Computed values

When CoCuRh₄Ti₆ (I4/mmm) is calculated with DFT-r2SCAN (remark: doubtful: the cell and its end members may not have kept one structure), the mixing energy relative to Ti₃CoRh₂ and Ti₃CuRh₂ in the P4/mmm structure is 0.209 meV atom⁻¹.